Calculated properties

[r2SCAN on HSE06 geometries] theta-aluminum(III) oxide, defect pair of a substitutional Si impurity at the Al site and a substitutional Mg impurity at the Al site (Si_Al–Mg_Al), charge -1, spin 1/2, on the Al site with 4 O at a mean 1.77 Å and the Al site with 6 O at a mean 1.93 Å, about C1 symmetry, nucleus: O with 1 Si at 1.77 Å and 3 Al at 1.96 to 2.03 Å, 1.77 Å from the atom with the most spin (remark: this charge is never the stable one): quadrupole coupling eQVzz/h of ¹⁷O = -2.68 MHz, net spin on the atom (in its Voronoi cell) = 0.077 electrons
[r2SCAN on HSE06 geometries] monoclinic hafnium(IV) oxide (space group P21/c), defect pair of the N interstitial and a substitutional Ti impurity at the Hf site (N_i–Ti_Hf), charge +2, spin 1/2, about C1 symmetry, nucleus: O with 1 N at 1.35 Å, 1 Ti at 2.18 Å and 2 Hf at 2.30 to 2.43 Å, 1.35 Å from the atom with the most spin: quadrupole coupling eQVzz/h of ¹⁷O = -11.1 MHz, net spin on the atom (in its Voronoi cell) = 0.135 electrons
[r2SCAN on HSE06 geometries] monoclinic zirconium(IV) oxide, defect pair of the F interstitial and a substitutional Nb impurity at the Zr site (F_i–Nb_Zr), charge -1, spin 1/2, about C1 symmetry, nucleus: O with 1 Nb at 1.99 Å and 2 Zr at 2.07 to 2.08 Å, 1.99 Å from the atom with the most spin: quadrupole coupling eQVzz/h of ¹⁷O = 2.18 MHz, net spin on the atom (in its Voronoi cell) = 0.034 electrons